{"compound": "[Ir(H₂O)₆]³⁺ + C₆H₅N₃ ⇌ [Ir(C₆H₅N₃)(H₂O)₅]³⁺ + H₂O in water", "system": "ligand, in any protonation state: benzotriazole", "method": "PBE0-D3(BJ)/SMD//B3LYP-D4 with no outer waters", "remark": "the same calculation in ωB97M-V/SMD missed its lab check; the method's mean absolute error on like measurements is 10.0 log units", "log10 of the association constant at 25 °C": 11.2}
{"compound": "reaction [Ba(H₂O)₉]²⁺ + H₂PO₄⁻ ⇌ [Ba(H₂PO₄)(H₂O)₈]⁺ + H₂O in aqueous solution", "system": "ligand, in any protonation state: phosphate", "method": "r2SCAN-D4/SMD//B3LYP-D4 with no outer waters", "remark": "the same calculation in ωB97M-V/SMD missed its lab check; the method's mean absolute error on like measurements is 10.1 log units", "log10 of the association constant at 25 °C": -0.1}
{"compound": "complexation equilibrium [Fe(C₂H₄NO₂)(H₂O)₄]⁺ + C₂H₄NO₂⁻ ⇄ [Fe(C₂H₄NO₂)₂(H₂O)₂] + 2 H₂O in water", "system": "ligand, in any protonation state: glycinate", "method": "r2SCAN-D4/SMD//B3LYP-D4 with 12 explicit outer waters", "remark": "the same calculation in ωB97M-V/SMD missed its lab check; the method's mean absolute error on like measurements is 2.9 log units; a structure keeps a stray imaginary mode", "log10 of the association constant at 25 °C": 7.1}
{"compound": "ligand substitution in water (C₃H₂O₄²⁻ + [Mn(H₂O)₆]³⁺ ⇌ [Mn(C₃H₂O₄)(H₂O)₄]⁺ + 2 H₂O)", "system": "ligand, in any protonation state: malonate", "method": "r2SCAN-D4/SMD//B3LYP-D4 with 12 explicit outer waters", "remark": "the same calculation in ωB97M-V/SMD missed its lab check; the method's mean absolute error on like measurements is 2.9 log units; a structure keeps a stray imaginary mode", "log10 of the association constant at 25 °C": 14.4}